Calculated properties

Al2CS [I-42d], (110)-oriented surface, Al-terminated, with CS beneath / r²SCAN / outer atoms move out from slab middle (Al): -0.40 Å
indium aluminum phosphide (InAl2P3) [Cc], Co_In / r²SCAN with HSE06 band edges / unpaired electrons (charge +1): 1 / unpaired electrons (charge 0): 2 / unpaired electrons (charge -1): 3
wurtzite GaN [P63mc], F_i–Ca_Ga complex / HSE06 (remark: Ca_Ga–F_i(+1) can rearrange into a lower defect; Ca_Ga–F_i can rearrange into a lower defect; F_i can rearrange into a lower defect) / binding energy (positive if they attract) (Fermi level at the valence band's top): 0.78 eV
scandium magnesium oxide (Sc9Mg3O2) [P-3m1], v_Mg (q = 0), site 2d at 1/3 2/3 0.66, Mg-rich / r²SCAN / unrelaxed formation energy: 2.73 eV
cubic Ca2Ge, electron trapped by its own lattice distortion / r²SCAN (remark: no self-trapped carrier was found) / trapping energy: 0.00 eV
SrMg3SiN4 [I41/a], Al on Si's site, in the growth that favours it most / r²SCAN with HSE06 band edges (remark: further charges may be stable) / formation energy with Fermi level at valence band top (charge +1): 1.83 eV / formation energy with Fermi level at valence band top (charge 0): 1.24 eV / formation energy with Fermi level at valence band top (charge -1): 1.84 eV
iron gallium silicide (Fe6GaSi) [P4/mmm], (100)-oriented surface, Fe3Si-terminated, with Fe3Ga beneath / r²SCAN / work function: 4.69 eV
Ag2Ni2O6Te [C2/m], (001)-oriented surface, terminated by half a plane of Ag, with 3 O beneath, from the bulk band edges / r²SCAN+U / electron affinity: 2.84 eV
cadmium zinc telluride (Cd4ZnTe5) [R3m], v_Zn / r²SCAN+rVV10 with HSE06 band edges / unpaired electrons (charge +2): 0.00 / unpaired electrons (charge 0): 0.00 / unpaired electrons (charge -1): 1 / unpaired electrons (charge -2): 0.00
intermetallic Ca2MgZn5 [Cmcm], v_Ca (q = 0), site 4a at 0 0 0, Ca-rich / r²SCAN / unrelaxed formation energy: 2.28 eV
24R-CSi, Si_i, in the growth that favours it most / r²SCAN with HSE06 band edges (remark: further charges may be stable) / formation energy with Fermi level in mid gap: 7.56 eV
intermetallic Pt2In3 [P-3m1], v_Pt (q = 0), Pt-rich / r²SCAN / unrelaxed formation energy: 1.67 eV / change of net moment: 0.0 μB
rock salt AlN, Tm_Al, in the growth that favours it most / r²SCAN with HSE06 band edges / formation energy with Fermi level in mid gap: 2.84 eV
(Nb0.25Ti0.75)2AlC [P63/mmc], substitutionally disordered alloy / r²SCAN / volume: 14.0 Å³/atom
hexagonal B2Ta, single zinc impurity atom / r²SCAN (remark: it replaces Ta) / heat of solution at saturation: 1.30 eV / change of volume: -0.3 Å³ per solute atom / strongest binding with a neighbouring vacancy: 0.05 eV
Heusler GaNi2Zr, (111)-oriented surface, terminated by half a plane of Ga, with Ni beneath / r²SCAN / outer atoms move out from slab middle (Ga): -0.24 Å
CuSiAsS [R3m], (11-20) surface, ending in CuSiAsS over CuSiAsS / r²SCAN / tensile surface stress averaged over directions: 1.0 N/m
tin fluoride (SnF4) [Ccce] / r²SCAN+rVV10 / exfoliation energy: 15.4 meV/Å² / exfoliation energy: 36 meV/atom / exfoliation energy from a better stacking: 18.4 meV/Å² / layer ionisation energy: 10.49 eV
β-Ga2O3 [C2/m], Si_Ga–C_O complex / HSE06 (remark: shallow levels aren't counted) / lowest stable charge: -1 e
monoclinic HfO2, N_O–Mg_Hf complex / PBE0 (remark: the host may rearrange around N_O(+3)) / binding energy (positive if they attract) (Mg_Hf(-2) + N_O(+3) → Mg_Hf–N_O(+1)): 2.83 eV
gallium aluminum phosphide (Ga3AlP4) [I-42m], v_P / r²SCAN with HSE06 band edges (remark: further charges may be stable) / emission width at 300 K (hole capture at charge 0): 0.36 eV
intermetallic CaMg2Ga [Cmcm], (001)-oriented surface, Mg-terminated, with CaGa beneath / r²SCAN / tensile surface stress averaged over directions: 0.4 N/m
Pr2Ni2Cd [P4/mbm], (100) surface, ending in Pr over Ni / r²SCAN / work function: 2.72 eV
AgAs2In3S2 [P-4m2], (112)-oriented surface, terminated by S (out of AsS), with In, As (out of AsS) and AgIn beneath, from the bulk band edges / HSE06 / electron affinity: 5.32 eV
indium telluride (In3Te4) [R-3m], (0001)-oriented surface, Te-terminated, with In beneath / r²SCAN+rVV10 / surface energy: 0.14 J/m2
FO3ScTe [Pnna], F_O, site 8e at 0.06 0.55 0.59 / r²SCAN with HSE06 band edges / unpaired electrons (charge +1): 0.00 / unpaired electrons (charge 0): 1 / unpaired electrons (charge -1): 0.00
O10Sc2Se2Te [P21/c], (10-1)-oriented surface, terminated by half a plane of O, with O, O, half a plane of O, 2 O, SeTe, O, Sc2O2, Se2O2, Sc2O2, O, SeTe, 2 O and 2 O beneath / r²SCAN / surface energy: 0.52 J/m2
cesium silver hafnium telluride (CsAgHfTe3) [P21/m], Hf_Ag / DD-RSH-CAM / transition level above valence band (+3/+2): 0.14 eV / transition level below conduction band (+3/+2): 0.82 eV / transition level above valence band (+2/+1): 0.33 eV / transition level below conduction band (+2/+1): 0.63 eV / transition level above valence band (+1/0): 0.85 eV / transition level below conduction band (+1/0): 0.11 eV
rutile (O2Ti), Nb_Ti / HSE06 (remark: further charges may be stable) / emission width at 300 K (hole capture at charge 0): 0.68 eV
wurtzite BeSe, v_Se / r²SCAN with HSE06 band edges (remark: further charges may be stable) / transition level above valence band (+2/+1): 1.66 eV / transition level below conduction band (+2/+1): 2.47 eV / transition level above valence band (+1/0): 1.71 eV / transition level below conduction band (+1/0): 2.41 eV / transition level above valence band (0/-2): 3.31 eV / transition level below conduction band (0/-2): 0.81 eV
lithium palladium oxide (Li2PdO2) [Immm], v_O, in the growth that favours it most / r²SCAN with HSE06 band edges (remark: further charges may be stable) / formation energy with Fermi level in mid gap: 1.77 eV
indium gallium zinc oxide (InGaZnO4), diffusion of interstitial sodium, ordered crystalline, singly positive / r²SCAN (remark: this method missed its lab check) / migration barrier (along [0 1 0]): 0.79 eV